At the r2SCAN level, tetragonal MgPdAu6 (I4/mmm, tetragonal) (-0.8% biaxial strain in the (001) plane) shows a reflectivity R(λ = 589 nm) of 63.54 %, a n at 589 nm of 1.604, an imaginary part of the refractive index at 589 nm of 3.288, a n at 193 nm of 1.388 and an imaginary part of the refractive index at 193 nm of 1.513. At the PBEsol level, orthorhombic ZrSe2 (Pca2_1, orthorhombic) (remark: doubtful) shows a total (electronic + ionic) dielectric constant of 28.8. According to HSE06, triclinic Mg3Zr2TaZn3Sn3 (P-1, triclinic) (P-1 order with 56% unlike pairs) has a DOS within ~0.4 eV of EF of 0.355 states/eV per atom. At the PBEsol level, tetragonal Nb3Ag (P4/nmm, tetragonal) shows a DOS within ~0.2 eV of EF of 0.816 states/eV per atom, a GH of 37.77 GPa, a Hill-averaged Young's modulus of 105.5 GPa, a C11 of 249.9 GPa, a C12 of 135.4 GPa and a C13 of 130.8 GPa. At the PBEsol level, hexagonal YF3 (P6_3/mmc, hexagonal) shows a ΔHf of -4.09 eV per atom. As measured, YF3 (Pnma) has a formation enthalpy of -1718.8 kJ/mol (298 K). According to r2SCAN+D3(BJ), monoclinic TaPt2S3Se3 (Cm, monoclinic) (+1.2% biaxial strain in the (100) plane) has a length of lattice vector a of 12.82 Å, a lattice constant b of 3.595 Å, a cell length c of 8.481 Å, a ρ_calc of 8.006 g/cm^3, a mean distance to the closest neighbouring atom of 2.425 Å and a min. Ta–1NN distance of 2.329 Å. At the HSE06 level, orthorhombic ordered Sc0.625Ga0.375N (C222, orthorhombic) shows a calculated bandgap energy of 2.23 eV. According to PET-OMat-S (machine-learned potential), monoclinic Ru2Pd8Ga (C2/m, monoclinic) has a lowest optical phonon frequency at Γ (imaginary shown as negative) of 77.35 1/cm. According to r2SCAN, B2 TiRu (-0.5% uniaxial strain along [111]) has a DOS within ~0.2 eV of EF of 0.232 states/eV per atom, an average Fermi velocity of 6.970 10⁵ m/s, a strain energy Es of 0.319 meV per atom and a uniaxial tensile stress (negative in compression) of -1.174 GPa. According to rVV10, monoclinic SiH2Br2 (C2/c, monoclinic) has an atomic volume of 21.6 Å3/atom. According to PET-OMAD-S (machine-learned potential), orthorhombic Pb3S2Te (Immm, orthorhombic) (remark: without LO-TO splitting) has a highest-frequency Γ mode without LO–TO splitting of 193 1/cm. According to PET-OMat-S (machine-learned potential), CoPtNiSi3 (Pmm2) (-1.2% uniaxial strain along [100]) (remark: doubtful: it relaxed to a cell whose proportions differ from the given one's by over 8%) has an atomic volume of 13.8 Å3/atom.